Calculations on ZnKAs (P6₃/mmc) (uniaxial strain ε = +1.5% along [0001]) with PBEsol yield a mean transverse strain ε_trans of -0.092 %.
Calculations on C15 Pt₂Ca with PBEsol yield a D(E) averaged from about 0.2 eV below to about 0.2 eV above E_F of 0.707 states/eV per atom, an unscreened plasma energy averaged over polarisation directions of 4.834 eV and an orientationally averaged ρλ figure of merit of 10.79 10⁻¹⁶ Ω m².